2H-SiC; derived from a search for surface states (r²SCAN); share of the crystal's semilocal gap that the face keeps 69 %
La2Ti2SiO9 [C2/m, #12]; derived from a search for surface states (r²SCAN) (remark: may differ on a face or cut of like energy); share of the crystal's semilocal gap that the face keeps 89 %
SrSiO2(OH)2 [Fdd2, #43]; derived from a search for surface states (r²SCAN) (remark: a learned potential puts a cut that couldn't be used 0.06 J/m² lower); share of the crystal's semilocal gap that the face keeps 89 %
rock-salt ZnO [Fm-3m]; derived from a search for surface states (r²SCAN); share of the crystal's semilocal gap that the face keeps 91 %
ZnO2 [Pa-3, #205]; derived from a search for surface states (r²SCAN); share of the crystal's semilocal gap that the face keeps 86 %
Be2TeSe [I-42d]; derived from a search for surface states (r²SCAN+rVV10) (remark: may differ on a face or cut of like energy); share of the crystal's semilocal gap that the face keeps 90 %
MgBe2Te3 [Cmc21]; derived from a search for surface states (r²SCAN+rVV10) (remark: may differ on a face or cut of like energy); share of the crystal's semilocal gap that the face keeps 94 %
MgAl4As4Te [P2_1, #4]; derived from a search for surface states (r²SCAN) (remark: may differ on a face or cut of like energy); share of the crystal's semilocal gap that the face keeps 87 %
Cu2BeSiSe4 [I-4, #82]; derived from a search for surface states (r²SCAN) (remark: a learned potential puts a cut that couldn't be used 0.06 J/m² lower); share of the crystal's semilocal gap that the face keeps 6 %
CaGa4O7 [C2/c, #15]; derived from a search for surface states (r²SCAN) (remark: may differ on a face or cut of like energy); share of the crystal's semilocal gap that the face keeps 86 %
Mg6ZnAlSbTe7 [Pm]; derived from a search for surface states (r²SCAN+rVV10) (remark: may differ on a face or cut of like energy; a learned potential puts a cut that couldn't be used 0.07 J/m² lower); share of the crystal's semilocal gap that the face keeps 87 %
BaMgSbF [P4/nmm]; derived from a search for surface states (r²SCAN+rVV10); share of the crystal's semilocal gap that the face keeps 83 %